First-principles data

formula; space group; case; theory; elastic modulus E in the small-strain limit [GPa]
P; Cmce; black-phosphorus-type structure, axes a < c < b, in tension along [100], other stresses relaxed; r2SCAN+rVV10; 181